{"formula": "cubic Cs2NaCuCl6", "sg": "Fm-3m", "xc": "r²SCAN+rVV10", "volume [A^3/atom]": 26.5}
{"formula": "cubic Mn2Os", "sg": "Fd-3m", "xc": "PBE", "volume [A^3/atom]": 11.9}